Compound  Functional  Remark  Result
Fm-3m CaO(100) grown on R-3m RbLuO2(10-11), lattice match 2  r2SCAN+rVV10  -  work per unit area to separate the interface into two free surfaces 0.358 J m⁻²; minimum interfacial distance 2.49 angstrom; interface dipole (ID) 2.56 eV
Sn(100)/wurtzite-type ZnO(10−10) interface  r2SCAN+rVV10  this method failed a lab check: a work of adhesion's change between two substrates  reversible work per unit area to separate the interface into two free surfaces 0.920 J m⁻²; work of adhesion (capped at twice the metal surface energy) 0.922 J m⁻²